PBEsol ΔSCF on r²SCAN+rVV10 geometries run on pristine RuAl(110), C atom (bonded to 3 H and N; C-N 1.47 Å; one of 6 alike) of intact adsorbed Ti(NMe2)4, surface concentration Γ = 1.00 nm⁻² (remark: not checked against measurements) finished: core-level C 1s binding-energy shift (relative to C bonded to 3 H and N in gaseous Ti(NMe2)4, a mean over 8 such atoms, after adding the adsorbate-free surface's work function) = -0.64 eV
DD-PBE0 + transition-state theory with r²SCAN prefactors run on a-Ga2O3:H_i, 180-atom supercell, sample 8 (remark: a learned potential made the glass; the activation energy is too high, to judge by measurements) finished: activation energy of diffusion for the defect in the +1 charge state, 100–400 °C = 1.14 eV
DFT-LDA run on antipolar o-HfO2 (Pbca) containing 12.5% La and 6.25% Si on a cation basis plus compensating V_O on 3.12% of the O sublattice, fully relaxed, single Hf26La4Si2O62 SQS (remark: not checked against measurements) finished: computed band gap E_g (counting any defect levels) = 3.9 eV
r²SCAN+rVV10 run on wurtzite Zn0.67Mg0.33O:Ge with 4.17% cation-site substitution and 4.17% of cation sites vacant for charge compensation, fully relaxed, single Zn28Mg16Ge2O48 SQS finished: volume per cation site = 23.38 Å3, c/a lattice parameter ratio = 1.578, internal parameter u averaged over the cell = 0.3910
DD-RSH-CAM run on cubic GaAl3P4 (space group P-43m), aluminum-site lead (PbAl), alloy with an ordered atomic arrangement finished: closest lead–phosphorus distance, charge state +1 = 2.55 angstrom, Pb displacement from the ideal lattice site, charge state +1 = 0.00 angstrom, closest lead–phosphorus distance, charge state -1 = 2.71 angstrom, Pb displacement from the ideal lattice site, charge state -1 = 0.20 angstrom
r²SCAN+rVV10 run on XeF2 adsorbed on hydroxylated wurtzite ZnO(0001), with 5.6 bridging OH per nm², coverage 0.92 per nm², intact (remark: not checked against measurements; the slab has an unscreened polarization field; at best metastable, as a reacted form is lower in r2SCAN+rVV10) finished: adsorption energy, negative when adsorption is favourable = -0.50 eV
HSE06 ΔSCF on r²SCAN geometries run on monoclinic HfO2 (space group P21/c), Sc on Hf's site next to Y on Hf's site, charge 0, atom: O with 1 O at 1.49 Å, 1 Sc at 2.11 Å and 1 Hf at 2.21 Å, 2.1 Å from the defect (remark: such values missed their lab check) finished: oxygen 1s core-electron binding energy minus its value at the same site in the defect-free lattice = 2.62 eV, O 1s BE shift referenced to the mean over O sites in the pristine host = 2.36 eV
RPBE-D3//r²SCAN+rVV10 run on HNMe2 adsorbed on Ge(111), with one H on each top Ge atom, not dissociated, surface concentration 0.80E14 cm-2 (remark: not checked against measurements) finished: adsorption energy, negative when adsorption is favourable = -0.26 eV
rev-vdW-DF2 run on reaction Cu(dmap)2(g) + 2 Al(CH3)3(g) → Cu(s) + 2 Al(dmap)(CH3)2(g) + 2 CH3(g), dmap: 1-dimethylamino-2-propoxide (remark: this method missed its lab check, putting depositions too far uphill) finished: electronic energy change of the reaction, ΔE = -1.20 eV, reaction free energy ΔG(T = 200 °C, p_i = 1 bar for each gas) = -1.73 eV, reaction free energy ΔG(T = 300 °C, p_i = 1 bar for each gas) = -1.82 eV, reaction free energy ΔG(T = 400 °C, p_i = 1 bar for each gas) = -1.91 eV
HSE06-D3(BJ)//r²SCAN+rVV10 run on diamond(111), with one H on each top C atom, etch step (*C)3CH + CF3(g) → (*C)3C• + CHF3(g) (CF3• taking H), 0.88 nm² cell (remark: its k-points omit Γ, so the gap may be too wide) finished: slab LUMO energy vs. vacuum after reaction, with any gas-phase product removed = -1.51 eV
r²SCAN+rVV10 run on clean Si(001)-2×1, gain peak (mostly the symmetric Ge-H stretch of GeH3 bonded to Si) in the infrared difference spectrum (after less before, reacting groups only, field normal to the surface, 20 cm-1 line width) of the step GeH4(g) → GeH3* + H* (at the two atoms of one dimer (bare Si and bare Si)), 2.4 nm² cell (remark: not checked against measurements; the product may have lower forms) finished: per-cell gain in infrared absorption intensity, given as that of one equally tall line = 20 km/mol
PBE0-D3(BJ)/SMD//B3LYP-D4 run on aqueous-phase Si–N bond breaking by HF in silicon nitride modeled by the Si(NH2)3-NH2 cluster, without additional explicit water molecules, etchant 1 mol L⁻¹, associative route (remark: this method missed its lab check; the change with temperature is unreliable; ωB97M-V's Si-N barriers are far below those from measured etch rates) finished: log10 of the Eyring rate constant per bond (s⁻¹) at 80 °C and 1 M etchant = 6.4
PBEsol ΔSCF on r²SCAN+rVV10 geometries run on OH-terminated α-cristobalite SiO2(101) bearing 4.9 single Si–OH groups per square nanometer, Zr atom (in Cl2Zr; bonded to 2 Cl, and to 2 O of the surface) of the adsorbed product of the step O-H* + O-ZrCl3* → (O)2ZrCl2* + HCl (earlier: ZrCl4 binds at O-H and loses Cl as HCl), surface concentration Γ = 0.61 nm⁻² (remark: its lab check passed, but had no case like this; its calibration, in a metal, may not carry over; the product may have lower forms; less sure for a transition metal in a compound) finished: E_B(Zr 3d5/2) (adsorbate-free surface E_vac = 0, calibrated to one experimental line) = 188.11 eV
DFT (r2SCAN) run on α-Ga2O3 (R-3c) with F on 4.17% of the O sites (2.6×10²¹ cm⁻³), periodic array of neutral dopants, at the undoped r2SCAN lattice, no spin-orbit coupling (remark: not checked against measurements) finished: v_doped/v_undoped (band velocity at the Fermi surface, supercell folding corrected) = 1, band-unfolding weight on the Fermi surface = 97 %, fluorine admixture in the band at the Fermi energy = 1.5 %, band weight on replaced host atom (undoped, at FS) = 2.1 %
rev-vdW-DF2 run on (10-10) surface of AlN with one OH group bonded to each outermost aluminum and one hydrogen atom to each outermost nitrogen, band of the O-H stretch of weakly hydrogen-bonded OH bonded to Al (one mode per cell) at the reacting site after the step O-H* + MoO2Cl2 → O-MoO2Cl* + HCl, 0.9 nm² surface cell (remark: not checked against measurements; the product may have lower forms) finished: out-of-plane IR intensity per cell = 16 km/mol
optB88-vdW//rev-vdW-DF2 run on CH3CH2I(ads) → C2H5(ads) + I(ads) on Mo(110) at a PhEt precoverage of 1.7 nm⁻², 1.75 nm² cell, PhEt: ethylbenzene (remark: the same calculation in rev-vdW-DF2 missed its lab check on clean surfaces' barriers; a structure isn't fully relaxed; the search may have missed a lower arrangement of the layer; the clean surface's cell may differ in width) finished: transition-state energy relative to that on the clean surface, both referenced to the gas phase = 0.07 eV
optB88-vdW on rev-vdW-DF2 geometries run on clean ZrN(100), ordered monolayer of the carboxylic acid C7H6O2 (R-COOH → RCOO* + ½ H2, R = phenyl), grafting density 4.77 molecules/nm², 2 per simulation cell (remark: not checked against measurements) finished: ΔE_rxn per molecule (vs uncoated surface + gas, negative if favourable) = -3.67 eV
HSE06 ΔSCF on r²SCAN+rVV10 geometries run on (-111)-oriented monoclinic ZrO2 after surface hydroxylation (4.5 × 10¹⁴ OH/cm² in bridging sites), B atom (bonded to 3 F, and to O of the surface) of intact adsorbed BF3, surface concentration Γ = 0.75 nm⁻² (remark: not checked against measurements; a bond of the surface opens) finished: B 1s XPS peak shift in binding energy, referenced to B with 3 bonded F neighbours in BF3 vapour = -3.86 eV
rev-vdW-DF2 run on reaction Si2H6* → 2 SiH3* on Co/Si-terminated CoSi(100) precovered with 1.3 iPr-amd per nm², 1.56 nm² cell, iPr-amd: N,N'-diisopropylacetamidinate (remark: this method missed its lab check on clean surfaces' barriers; the barrier may be too high, as the path starts above the reactants' lowest state; the clean surface's cell may differ in width) finished: transition-state energy relative to that on the clean surface, both referenced to the gas phase = 0.68 eV
r²SCAN+rVV10//rev-vdW-DF2 run on Ir(hfac)(CO)* → Ir(CO)* + hfac* on the Ir(100) surface, hfac: hexafluoroacetylacetonate (remark: this method puts whole depositions too far uphill; a bond is so stretched that an adsorbate may be little more than its pieces) finished: reaction energy E_rxn, non-interacting separate adsorbates = -0.04 eV
ωB97M-V//ωB97X-D3(BJ) run on gaseous GaH(hmds), name: (bis(trimethylsilyl)amido)hydridogallium (remark: not checked against measurements) finished: adiabatic electron affinity = 1.74 eV
optB86b-vdW on r²SCAN geometries run on TaSi2 (space group P6222), Y on Si's site (remark: not checked against measurements) finished: dissolution energy of Y with elemental bulk Y and Si as reference states = 2.81 eV
DFT (r2SCAN) run on cubic PtAl2 (space group Fm-3m), fluorite structure, uniaxial tension along [221], all other stress components relaxed (remark: past the first instability in r2SCAN) finished: tensile Cauchy stress σ at a strain of 25% = 19.3 GPa, tensile Cauchy stress σ at a strain of 27.5% = 19.9 GPa, tensile Cauchy stress σ at a strain of 30% = 20.0 GPa, tensile Cauchy stress σ at a strain of 32.5% = 19.3 GPa
ωB97M-V/C-PCM//B3LYP-D4 run on Zr-O bond breaking by H3PO4(aq) in ZrO2 modeled as a ZrF3-OZr(OH)3 cluster, 3 addl. explicit H2O, 1 M etchant, alt. path (not lowest found), ligand association at the metal first (remark: this method missed its lab check; the metal has fewer neighbors than in many solids, so may react far more easily than its film; the metal may hold too few waters; ωB97M-V's barriers on metals are below measured ones; forms with a further bridge, which can be much lower, were left out) finished: ΔG‡(25 °C, largest rise from reactants or any earlier minimum) = 67.2 kJ/mol